Computed values

Ru(0001) with its terrace covered by 8.9 F per nm², etch step *RuOF2 + *F → RuOF3(g) (the Ru is an adatom, and takes F from the terrace), 1.01 nm² supercell
functional: RPBE//r2SCAN+rVV10
remark: not checked against measurements; the open-shell product is less sure
reaction energy (to the separated products): 1.14 eV
desorption energy of the gaseous product: 1.26 eV

the reaction N2H4* + F* → NH2NH* + HF* on Mo(110) precovered with 10.7 F per nm², 1.12 nm² cell
functional: RPBE//rev-vdW-DF2
remark: not checked against measurements; the layer rearranges into a higher form than its reference, and a lower one may exist; an adsorbed state may be short-lived; the layer has a lower arrangement that the search missed
reaction energy (each species adsorbed separately): 0.60 eV